the (100) La1 Si1 Zn1 surface in No. 119 (4.2 Å film) was studied in HSE06, where its calculated E_gap equals 0.29 eV.

Within GGA-PBEsol, neutral H_i in Ca2 Cu2 Mg1 in No. 164 (30-atom cell, from the pure elements) is found to have a defect formation enthalpy ΔH_f of -0.63 eV.

Co1 La1 P2 Pd1 in No. 129 was studied in LDA, where its N(E) within ~0.2 eV of E_F equals 0.451 states/eV per atom.

Within r²SCAN, a (110) film of Bi1 Ca1 Cu1 (about 9 Å thick, with Ba for the outermost Ca) is found to have an electron work function of 1.90 eV.

Within r²SCAN, Mo_Hf in dihafnium sulfide in No. 164 (1 in 18) is found to have a unit cell dimension a of 3.425 angstrom, a cell length c of 5.638 angstrom, a mean dopant–neighbour distance over the 3 closest atoms of 2.626 angstrom and a relative change in mean atomic volume of -1.141 %.

Within LDA, Ca2 Cd1 O3 in No. 71 (remark: doubtful: it includes the strain energy of another functional's geometry) is found to have a formation energy from the elements of -2.70 eV per atom.

Within LDA, the (110) surface of BaGeAs2 in I-42d (10.5 Å film) is found to have an ionisation energy of 4.21 eV.

A (0001) film of Rh2 Sc3 (about 11 Å thick, with Lu for the outermost Sc) was studied in GGA-PBEsol, where its calculated E_gap equals 0.00 eV.

the (100) Bi1 Ga2 In6 surface in No. 12 (9.6 Å film) was studied in HSE06, where its electron work function equals 3.89 eV.

Sb_Sn in Ge11 Sn1 in No. 146 (1 in 4) was studied in r²SCAN (remark: doubtful), where its substitution energy E_sub equals 0.60 eV.

Ir_Co (site 2 of 8) in Co4 Pd3 in No. 156 (4.17% Ir) was studied in r²SCAN, where its N(E) within ~0.4 eV of E_F equals 0.840 states/eV per atom, its spin polarisation near the Fermi level equals -66.88 %, its M_tot per cell equals 51.47 Bohr magnetons and its largest local magnetic moment (spin contribution) equals 2.177 Bohr magnetons.

Within HSE06, the (110) Al1 Ga4 In1 surface in No. 12 (11.8 Å film) is found to have a calculated E_gap of 0.00 eV.

Within SCAN, the (010) surface of Ag2Au2AsF in Fdd2 (7.1 Å film) (remark: doubtful: it includes the strain energy of another functional's geometry) is found to have a surface energy of 0.21 J m⁻².

Within B3LYP, Ag4 S3 Se1 Te4 Y4 in No. 6 (remark: doubtful: it includes the strain energy of another functional's geometry) is found to have a ΔE_mix vs. R-3m YAgSeTe and R-3m YAgSTe of 3.157 meV/atom.

Within optPBE-vdW, neutral Y_Ag in Ag1 Ba1 S1 Se2 Y1 in No. 63 (36-atom cell, from the pure elements) (remark: doubtful: it includes the strain energy of another functional's geometry) is found to have a defect formation enthalpy ΔH_f of -0.21 eV.

Bi_Fe in L12 FePd3 (1 in 8) was studied in GGA-PBEsol, where its N(E) within ~0.4 eV of E_F equals 0.985 states/eV per atom, its spin polarisation near the Fermi level equals -46.85 %, its M_tot per cell equals 29.89 Bohr magnetons and its largest local magnetic moment (spin contribution) equals 3.324 Bohr magnetons.

Al1 As1 Ga5 N5 in No. 143 was studied in LDA, where its absorption edge at α = 10 μm⁻¹ equals 3.200 eV, its optical reflectance for 589 nm light equals 23.84 %, its real part of the complex refractive index at 589 nm equals 2.904, its absorption index k at 589 nm equals 0.106, its real part of the complex refractive index at 193 nm equals 2.376 and its absorption index k at 193 nm equals 1.794.

Within rev-vdW-DF2, the (100) Bi1 Pd4 Pt4 surface in No. 139 (12.7 Å film) is found to have an electron work function of 4.96 eV.

Within r²SCAN, Mg4 O7 Zn3 in No. 44 is found to have a formation energy from the elements of -2.36 eV per atom.

the (001) Mo2 Ta1 Ti1 surface in No. 63 (9.0 Å film) was studied in EAM (force field), where its surface energy equals 1.93 J m⁻².

Within r²SCAN, the (110) Ga1 Ru1 Sc1 Zr1 surface in No. 99 (11.5 Å film) is found to have a surface energy of 1.77 J m⁻².

Within PET-OMat-S (machine-learned potential), the (100) surface of Cs2PbCl2Br2 in I4/mmm (8.4 Å film) is found to have a surface energy of 0.11 J m⁻².

As substituting for Se in SiSSe in Cmmm (1 in 16) was studied in r2SCAN+D4, where its M_tot per cell equals 1 Bohr magnetons and its largest local magnetic moment (spin contribution) equals 0.405 Bohr magnetons.

Sc2Pd2Pb in P4/mbm was studied in SCAN+rVV10, where its calculated E_gap equals 0.00 eV.